{"formula": "clean (1̄11) face of HfO₂ in the monoclinic phase", "case": "surface Hf atom (bonded to 6 O, and to 2 C of the adsorbate; 1.1 Å below the adsorbate-free surface's top heavy atom) beside intact adsorbed C2H4, 0.76 nm⁻² coverage", "xc": "r2SCAN ΔSCF on r2SCAN+rVV10 geometries", "remark": "its lab check passed, but had no case like this; less sure for a transition metal in a compound", "core-level Hf 4f7/2 binding-energy shift (relative to the substrate's own line) [eV]": 0.31, "initial-state part of the Hf 4f7/2 shift (relative to the substrate's own line) [eV]": 0.28, "final-state (screening) part of the Hf 4f7/2 shift (relative to the substrate's own line) [eV]": 0.03}